Calculations on MgP4 in P41212 with r²SCAN yield an electronic permittivity by r2SCAN of 9.15.